DFT results

## tetragonal Sr$_2$SiAl$_7$ in P$\bar{4}$m2
PBEsol results
density: 3.030 g/cm³
mean distance to the nearest neighbour: 2.773 Å
lattice constant a: 4.439 Å
lattice constant c: 10.90 Å
mean distance from the Si site to its 4 nearest neighbours: 2.610 Å

## Sn2Cd3SeTe4 in R-3m
rVV10 results
density: 6.473 g/cm³
mean distance to the nearest neighbour: 3.075 Å
lattice constant a: 4.402 Å
lattice constant c: 53.38 Å
mean distance from the Cd site to its 3 nearest neighbours: 3.074 Å

## cubic Nb$_4$Rh$_4$BiSb$_3$ in P$\bar{4}$3m
r2SCAN results
density: 9.345 g/cm³
mean distance to the nearest neighbour: 2.658 Å
lattice constant a: 6.225 Å
mean distance from Sb to its 4 nearest neighbours: 2.659 Å
mean distance from Bi to its 4 nearest neighbours: 2.811 Å

## hcp Rh
r2SCAN results
density: 12.37 g/cm³
mean distance to the nearest neighbour: 2.680 Å
lattice constant a: 2.708 Å
lattice constant c: 4.353 Å
mean distance from the Rh site to its 12 nearest neighbours: 2.694 Å
lab value: Rh (fcc, Fm-3m): density 12.4 g/cm³ (293 K)